{"formula": "Pt5Se7Te3", "sg": "P3m1", "case": "neutral Pt vacancy (site 1 of 5), 45-atom cell", "xc": "r²SCAN+D3(BJ)", "average DOS within approximately ±0.4 eV of the Fermi level [states/eV per atom]": 0.280}
{"formula": "MgRuNiGa", "sg": "F-43m", "xc": "r2SCAN meta-GGA", "average DOS within approximately ±0.4 eV of the Fermi level [states/eV per atom]": 0.402}